First-principles data

dissociation of adsorbed HCHO into adsorbed HCO and H on Mo(110) by harmonic transition-state theory on rev-vdW-DF2 (remark: this method missed its lab check on barriers) → log10 of the forward rate constant in s⁻¹ at 200 °C 9.9, log10 of the forward rate constant in s⁻¹ at 300 °C 10.5, log10 of the forward rate constant in s⁻¹ at 400 °C 10.9, log10 of the site-normalized backward rate constant in s⁻¹ at unit coverages, 300 °C 5.5, log₁₀ of the surface reaction probability per collision from the gas phase at 300 °C 0.0
conversion of the ring species cyclo[CCH(O)CHCHCH]* to cyclo[CCCH(O)CHCH]* with release of H* onto Ru(10-15) by harmonic transition-state theory on RPBE//rev-vdW-DF2 → log10 of the forward rate constant in s⁻¹ at 200 °C 9.5, log10 of the forward rate constant in s⁻¹ at 300 °C 10.2, log10 of the forward rate constant in s⁻¹ at 400 °C 10.7, log10 of the site-normalized backward rate constant in s⁻¹ at unit coverages, 300 °C 7.0
dissociation of adsorbed CH2CCCH2CHC into adsorbed CH2CCCHCHC and H on Ir(211) by harmonic transition-state theory on RPBE//rev-vdW-DF2 → log10 of the forward rate constant in s⁻¹ at 200 °C 2.6, log10 of the forward rate constant in s⁻¹ at 300 °C 4.5, log10 of the forward rate constant in s⁻¹ at 400 °C 5.9, log10 of the site-normalized backward rate constant in s⁻¹ at unit coverages, 300 °C 2.7
surface reaction CH3CH(ads) + O(ads) → CH3C(ads) + OH(ads) on Rh(111) by harmonic transition-state theory on RPBE//rev-vdW-DF2 (remark: only an estimate, as no saddle converged) → log10 of the forward rate constant in s⁻¹ at 200 °C, per site at unit coverages 4.9, log10 of the forward rate constant in s⁻¹ at 300 °C, per site at unit coverages 6.4, log10 of the forward rate constant in s⁻¹ at 400 °C, per site at unit coverages 7.5, log10 of the site-normalized backward rate constant in s⁻¹ at unit coverages, 300 °C 2.4